Computed values

We ran DFT-r2SCAN on F6 Pt1 Tc1 (#12) and found that its enthalpy of formation is -1.86 eV/atom.
We ran DFT-r2SCAN on Be1 H1 La1 Pt1 (#129) and found that its enthalpy of formation is -0.81 eV/atom.
When F8 Ir1 Rb1 (#5) is calculated with DFT-r2SCAN, the enthalpy of formation is -1.73 eV/atom.
When C2 Ca1 O5 (#43) is calculated with DFT-r2SCAN, the enthalpy of formation is -1.95 eV/atom.
We ran DFT-PBE on B2 Cr1 Mn1 (#26) and found that its enthalpy of formation is -0.48 eV/atom.
When BaPt(BO3)2 (R-3) (no spin) is calculated with r2SCAN+U, the enthalpy of formation is -2.28 eV/atom.
When orthorhombic perovskite LaInO3 is calculated with DFT-HSE06, the enthalpy of formation is -2.60 eV/atom.
We ran DFT-r2SCAN on Er1 F1 S1 (#129) and found that its enthalpy of formation is -3.35 eV/atom.
When B6 Pb1 (#221) is calculated with DFT-r2SCAN, the enthalpy of formation is 0.09 eV/atom.
We ran r2SCANh on rock-salt GaN (Fm-3m) and found that its enthalpy of formation is -0.20 eV/atom. Experimentally, GaN (P63mc) has a formation enthalpy of -160 kJ/mol, or -0.85 eV/atom.
When Ga1 Mg1 Y1 (#189) is calculated with DFT-PBE, the enthalpy of formation is -0.52 eV/atom.
When Li1 P1 Sr1 (#187) is calculated with DFT-HSE06, the enthalpy of formation is -1.01 eV/atom.
When Br2 Fr1 Ra2 Sb1 (#164) is calculated with r2SCAN+rVV10, the enthalpy of formation is -1.76 eV/atom.
We ran DFT-r2SCAN on double perovskite Ba2ScSbO6 and found that its enthalpy of formation is -2.96 eV/atom.
We ran DFT-r2SCAN on RbKPd2F6 (Fm-3m) and found that its enthalpy of formation is -2.13 eV/atom.
We ran DFT-PBE on Al3 In1 O6 (#155) and found that its enthalpy of formation is -2.56 eV/atom.
When CdCl2-type CdBr2 is calculated with r2SCAN+rVV10, the enthalpy of formation is -1.05 eV/atom. Measurements on it find a formation enthalpy of -314.3 kJ/mol (C19, 298 K).
We ran DFT-r2SCAN on Pa2AsSe (R-3m) and found that its enthalpy of formation is -1.27 eV/atom.
We ran r2SCAN+U on Cs4 F11 Ni2 Tl3 (#139) and found that its enthalpy of formation is -2.42 eV/atom.
We ran r2SCAN+U on Cr2 Li3 O5 (#1) and found that its enthalpy of formation is -2.29 eV/atom.
We ran DFT-HSE06 on Lu2 O5 Ti1 (#62) and found that its enthalpy of formation is -3.54 eV/atom.
When Al1 Be2 O6 V1 (#2) is calculated with r2SCAN+U, the enthalpy of formation is -2.80 eV/atom.
We ran r2SCAN+rVV10 on Nd2SiSe (I41/amd) and found that its enthalpy of formation is -1.53 eV/atom.
When Ti2Ir2In (P4/mbm) is calculated with DFT-r2SCAN, the enthalpy of formation is -0.75 eV/atom.